First-principles data

LaIrGe [P63/mmc] was studied in DFT-PBEsol, where its calculated band gap equals 0.0 eV. As measured, LaIrGe (tI12 (LaPtSi), I41md) has a band gap of 0 eV (a metal, no gap).

TaRh₂Al(1 0 0) [I4/mmm] (10.1 Å thick layer) was studied in r2SCAN+rVV10, where its calculated band gap equals 0.0 eV.

Sr₃GeO [Pnma] was studied in DFT-PBEsol, where its calculated band gap equals 0.3 eV.

Ba₅AuAg₄(1 1 0) [P4/mmm] (8.5 Å thick layer) was studied in DFT-HSE06, where its calculated band gap equals 0.0 eV.